DFT results

We ran transition-state theory on optB88-vdW//r²SCAN+rVV10 (no better than guessing on published processes) on the initial uptake of HfI4 after the inhibitor (dimethylamino)trimethylsilane (100 Pa; a full layer wherever it stays) on bare W(110) vs. amorphous Si₃N₄ (4.3 nm⁻² NH₂, 4.3 nm⁻² NH) (precursor at 10 Pa) (remark: r2SCAN+rVV10 missed its lab check on sticking probabilities; first steps on ideal surfaces, not a film's selectivity; one patch of a glass that a learned potential made; the slab has a lower form; this approach missed its lab check on selectivity; uptake on Si3N4 may be too high; uptake on W(110) is rough) and found that its lg of the substrate-to-substrate uptake rate ratio, W(110) divided by Si₃N₄, T = 150 °C is -0.6, its lg of the substrate-to-substrate uptake rate ratio, W(110) divided by Si₃N₄, T = 250 °C is -1.3 and its lg of the substrate-to-substrate uptake rate ratio, W(110) divided by Si₃N₄, T = 350 °C is -1.8.